| Formula | Symmetry | Case | Functional | Calculated bandgap [eV] |
|---|---|---|---|---|
| Sr2PdPtPb6 | Amm2 | on the lattice of Sr2PdPtSn6 | r2SCAN | 0.00 |